crystal & space group & case & method & lowest of the three local vibrational mode energies of Cl (host atoms fixed) [meV] & intermediate ħω of the three localized Cl modes in a rigid host lattice [meV] & ħω_max of the three Cl modes (fixed host) [meV] \\
\hline
Ta2AlC & P63/mmc & Cl trapped at a vacancy of Al, Cl next to 3 Ta & r²SCAN & 35 & 35 & 40 \\
ZrSi2 & No. 63 & Cl_{i}, energetically most favorable site, Cl dislodges Si and takes its place, 2 Zr and 7 Si around Cl, host Si moved off regular sites & r²SCAN & 19 & 22 & 43 \\